Within PBEsol, a (110) slab of TiTaRu₂ (Fm-3m, no. 225) is found to have a surface energy σ of 2.38 J/m2.
The (10-12) surface of Fe3CoSi4 (P31) was studied in r2SCAN, where its surface energy σ equals 2.30 J/m2.
Within r2SCAN, B2 PdZn (Pm-3m) is found to have a crystallographic density Dx of 10.25 g/cm^3, a cohesion energy of 3.37 eV/atom and an electronic density of states at the Fermi level N(EF) of 0.387 per eV per atom.
Gd₃W₂P₃N₁₂ (Ia-3d, no. 230) was studied in r2SCAN, where its lowest optical phonon frequency equals -110 cm-1.
Within r2SCAN, Ta₂O₃Br₃ (Amm2, no. 38) (gap: G0W0, wavelength: 421, thickness: 500) is found to have a calculated EP at the smallest direct gap of 0.00 eV.
Within r2SCAN, a (21-31) slab of AlRe₃O₁₂ (R3, no. 146) (remark: may be polar) is found to have a surface energy σ of 0.38 J/m2.
Within r2SCAN with the gap of HSE06, with independent particles, ordered AlTiTa₀.₅Nb₀.₅O₆ (Pma2, no. 28) is found to have an Im(ñ) of the film at 193 nm of 1.25 and a refractive index n of the film at 193 nm of 2.25.
Sr2Te7O16 (P1) was studied in HSE06, where its calculated smallest direct gap equals 3.83 eV and its calculated band gap in the presence of spin-orbit coupling equals 3.61 eV.